Simulation summary

| Compound | Space group | Case | Theory | Remark | Result |
|---|---|---|---|---|---|
| Mg6TiO8 | Fm-3m, No. 225 | Li-on-Mg substitution | r2SCAN with HSE06 band edges | further charges may be stable | number of unpaired electrons in the 0 charge state 1; number of unpaired electrons in the -1 charge state 0.00 |
| Te2O3F2 | P-1, No. 2 | interstitial H | r2SCAN+rVV10 with HSE06 band edges | - | number of unpaired electrons in the +1 charge state 0.00; number of unpaired electrons in the 0 charge state 1; number of unpaired electrons in the -1 charge state 0.00 |
| BaGaAlTe4 | P4/nbm, No. 125 | vanadium-on-Ga substitution | r2SCAN+rVV10 with HSE06 band edges | - | number of unpaired electrons in the +1 charge state 1; number of unpaired electrons in the 0 charge state 2 |
| GeIrSe | P2_1, No. 4 | F-on-Se substitution, at (0.34, 0.26, 0.94), Wyckoff 2a | r2SCAN with HSE06 band edges | - | number of unpaired electrons in the +1 charge state 0.00; number of unpaired electrons in the 0 charge state 1; number of unpaired electrons in the -1 charge state 0.00 |
| Ag2CdSiSe4 | I-42m, No. 121 | Se vacancy defect | r2SCAN+rVV10 with HSE06 band edges | - | number of unpaired electrons in the +2 charge state 0.00; number of unpaired electrons in the 0 charge state 0.00; number of unpaired electrons in the -1 charge state 1 |
| SrAl2Se4 | Cccm | Fe on Al's site | r2SCAN+rVV10 with HSE06 band edges | - | number of unpaired electrons in the +1 charge state 4; number of unpaired electrons in the 0 charge state 5; number of unpaired electrons in the -1 charge state 4; number of unpaired electrons in the -2 charge state 3 |
| SrBiO2Br | Cmcm, No. 63 | Bi-on-Sr antisite | r2SCAN with HSE06 band edges | further charges may be stable | number of unpaired electrons in the +1 charge state 0.00; number of unpaired electrons in the 0 charge state 1 |
| AgCu2NbSe4 | P-42m | Se vacancy | r2SCAN+rVV10 with HSE06 band edges | - | number of unpaired electrons in the +1 charge state 1; number of unpaired electrons in the 0 charge state 0.00; number of unpaired electrons in the -1 charge state 1 |
| BeCdSi2P4 | I-4 | Si vacancy, site 2b at 0 0 0.5 | r2SCAN with HSE06 band edges | - | number of unpaired electrons in the +2 charge state 0.00; number of unpaired electrons in the 0 charge state 0.00; number of unpaired electrons in the -2 charge state 0.00; number of unpaired electrons in the -3 charge state 1 |
| ordered Cd0.5Zn0.5Se | P3m1, No. 156 | N-on-Se substitution, 1b site (1/3, 2/3, 0.85) | r2SCAN+rVV10 with HSE06 band edges | further charges may be stable | number of unpaired electrons in the 0 charge state 1; number of unpaired electrons in the -1 charge state 0.00 |
| Ge3N4 | P31c | Sb on Ge's site, site 6c at 0.08 0.51 0 | r2SCAN with HSE06 band edges | - | number of unpaired electrons in the +1 charge state 0.00; number of unpaired electrons in the 0 charge state 1; number of unpaired electrons in the -1 charge state 0.00 |
| beta-V2O5 | - | interstitial Li | r2SCAN+rVV10 with HSE06 band edges | further charges may be stable | number of unpaired electrons in the +1 charge state 0.00; number of unpaired electrons in the 0 charge state 1 |